Computed values

compound  space group  system  functional  result
Na₂BaCe₂As₄  R3̄m  -  r²SCAN+rVV10  net magnetization 0.0 Bohr magnetons per atom
BaNi₂Si₂  I4/mmm  -  r²SCAN+rVV10  net magnetization 0.0 Bohr magnetons per atom
RhPb  Pm3̄m  -  r²SCAN+rVV10  ρ_calc 13.97 g/cm^3; formation energy with respect to competing phases 209 meV/atom; cohesive energy E_c 4.39 eV atom⁻¹; density of states at the Fermi energy 1.03 per eV per atom
Ac₂RuAl  Pmmn  (001) facet  r²SCAN+rVV10  E_surf 0.7 J/m²
HfN on 2.6 nm HfO2 and 0.4 nm SiO2, oxygen plane with 2 N, contact plane with 1 Pt  -  -  Ours   (PBE)  gate threshold voltage -0.443 V; log₁₀ J_g -2.23 A/cm²; effective WF 3.76 eV; W_sep 7.19 J/m²
Al2O3: α-Al2O3 with 4 N added and 2 O removed, in charge state −2, structure 94265b  -  -  r²SCAN  E_rel (start = 0) -2.68 eV
Ba5Ge3H  I4/mcm  (112) surface, another cut  r²SCAN+rVV10  E_surf 0.7 J/m²
LaTh₂SbO₄  P4/mmm  -  GGA-PBE  volume per atom 19 Å3/atom
H-LaBO₃  -  -  r²SCAN+rVV10  net magnetization 0.0 Bohr magnetons per atom
InOF  Fddd  -  r²SCAN  formation energy per atom -2.3 eV atom⁻¹
Mg₅ZnO₆  P3̄m1  ion: H, by: interstitial  the learned potential PET-MAD (on structures that it relaxed and DFT didn't)  H interstitial migration barrier (MLIP) 0.62 eV
La₂Pt₂Cd  P4/mbm  -  GGA-PBE  volume per atom 25 Å3/atom